Formula; Space group; System; Theory; Substitution energy [eV]
BaCuBi; P63/mmc; Sn substituting for Bi, 1 in 8; optPBE-vdW; 0.5